Task: estimate the Boltzmann equation in r²SCAN result for RbBaSb [Pnma].
Answer: coherence fraction κC/(κP + κC) at 300 K from r2SCAN BTE calculations 26.00 %, lattice thermal conductivity anisotropy ratio κ_max/κ_min at 300 K (BTE, r2SCAN) 1.06, lowest principal lattice thermal conductivity at 300 K from the phonon Boltzmann equation with r2SCAN force constants 0.56 W/(m·K), mean relative spectral width of the phonon modes at 300 K from Boltzmann transport theory at the r²SCAN level 4.20 % and isotropic average of the lattice thermal conductivity at 300 K at the r2SCAN level 0.58 W/(m·K)

Task: estimate the r²SCAN result for the (110) surface of Nb6RhAl [Pm-3].
Answer: γ_surf 2.64 J/m²

Q: What does a model fitted to full electron-phonon transport (PBEsol, on bands fitted to HSE06's, with spin-orbit coupling) give for CdBe5Se6 [P-4m2] (carriers: holes)?
A: The p-type PF_max (averaged over directions, model fitted to full electron-phonon matrix elements) is 5.8 μW/(cm K²).

Q: What does vdW-DF-cx give for RhBi3 [Pnma]?
A: The heat of formation is -0.14 eV/atom.

Q: What does r²SCAN+U give for MnGeO4 [Pmc2_1]?
A: The crystal density is 5.25 g/cm3.

Q: What does r²SCAN+rVV10 give for AgCd2InS4 [Cm]?
A: The heat of formation is -0.65 eV/atom.

Q: What does r²SCAN+rVV10 give for Bi2Nb3Te5 (01-12) [R3m] (remark: may be polar)?
A: The γ_surf is 1.02 J/m².

Q: What does GGA-PBEsol give for K2In2BiSb [P4/nmm]?
A: The net magnetization is 0.00 μB per atom.

Task: estimate the rev-vdW-DF2 result for Cd3I5Cl [P31m].
Answer: crystal density 5.39 g/cm3 and energy above the convex hull of competing phases 11 meV/atom

Q: What does r²SCAN+rVV10 give for ZnSb2 (100) [P4_32_12]?
A: The ionization energy is 4.74 eV.

Task: estimate the r²SCAN result for perovskite Sc3AlN (spin-orbit: if heavy).
Answer: phonon-limited resistivity at 300 K along the most conductive direction (r2SCAN, with any spin-orbit correction) 22.53 μΩ cm, resistivity anisotropy ρ_max/ρ_min (r2SCAN, with any spin-orbit correction) 1.00, ρph(77 K) from Ziman's formula (r2SCAN, with any SOC correction) 1.73 μΩ cm, (1/ρ)(dρ/dT) of the phonon-limited resistivity at 300 K in r2SCAN with any SOC correction 0.418 % per K, τ_Drude(300 K) 22.6 fs and unscreened plasma frequency ωp from the r²SCAN functional 3.10 eV

Q: What does r²SCAN give for CsTi2SbO6 (001) [P2_1/m]?
A: The γ_surf is 0.04 J/m².

Q: What does HSE give for RuSeS [P213]?
A: The mean atomic volume is 16.0 Å³ per atom.

Q: What does G0W0@r²SCAN give for CuZn3Ga2 [P4/mmm]?
A: The τe at 2 eV (G₀W₀) is 17.9 fs, the G0W0 electron inelastic scattering length at 2 eV is 25.5 nm, the G0W0 electron inelastic scattering length at 5 eV is 5.0 nm, the G0W0 hole lifetime at 2 eV is 16.3 fs and the G0W0 hole inelastic mean free path at 2 eV is 15.4 nm.

Task: estimate the Boltzmann equation in PET-MAD, on a structure that the potential relaxed and DFT didn't result for CuGa2AsSe2 [I-4m2] (temperature: 300).
Answer: fractional contribution of the wave-like channel to κph at T = 300 K from the BTE using a machine-learning potential (MLP) 1.12 %, τ_4ph⁻¹/τ_tot⁻¹ for heat-carrying phonons at T = 300 K (machine-learned potential, Boltzmann equation) 14.4 %, phonon MFP at 50% of cumulative κL at 300 K from the Boltzmann transport equation with an MLIP 120.6 nm, MLIP lattice thermal conductivity in the a direction at 300 K from the phonon BTE 9.58 W/(m·K), MLIP-based phonon thermal conductivity in the b direction at 300 K from Boltzmann transport theory 9.58 W/(m·K) and MLIP-based BTE lattice thermal conductivity along c at 300 K 6.30 W/(m·K)

Q: What does a fit to the RPA's screening (on r²SCAN's bands) give for Zn3BeSe4 [P-43m]?
A: The inverse screening radius is 1.24 Å⁻¹.

Task: estimate the r²SCAN result for ordered Hf0.5Zr0.5Ru [Fm-3m].
Answer: heat of formation -0.79 eV/atom

Q: What does Boltzmann equation in r²SCAN+rVV10 give for BiGaGe2Te6 [R3] (temperature: 300)?
A: The r2SCAN BTE lattice thermal conductivity at 300 K, averaged over x, y and z is 1.15 W/(m·K), the lowest principal lattice thermal conductivity at 300 K from the phonon Boltzmann equation with r2SCAN force constants is 0.53 W/(m·K), the lattice thermal conductivity anisotropy ratio κ_max/κ_min at 300 K (BTE, r2SCAN) is 2.75, the mean relative spectral width of the phonon modes at 300 K from Boltzmann transport theory at the r²SCAN level is 4.20 % and the coherence fraction κC/(κP + κC) at 300 K from r2SCAN BTE calculations is 10.00 %.

Q: What does Meep, on r²SCAN with the gap of HSE06 give for Li6Mg2ZnSi3Te12 [I-4]?
A: The polarization extinction ratio (PER) of the wire grid at 248 nm is 55.9 dB and the wire grid polarizer transmission (248 nm) is 40 %.

Task: estimate the r²SCAN result for BePO2N (40-1) [Cm] (remark: may be polar).
Answer: γ_surf 1.29 J/m²

Task: estimate the LDA result for CoTiTe (110) [F-43m] (no spin).
Answer: vacuum work function 4.20 eV

Q: What does r²SCAN give for Ga2AlO4 (40-3) [C2/m]?
A: The γ_surf is 1.18 J/m².

Q: What does r²SCAN, from the optical spectrum give for Mg2TiH6 [P-3m1]?
A: The Drude plasma energy ħω_p is 2.36 eV.

Task: estimate the r²SCAN+rVV10 result for Rb2Sn2S3 [I2_13].
Answer: calculated direct gap Eg^dir 1.28 eV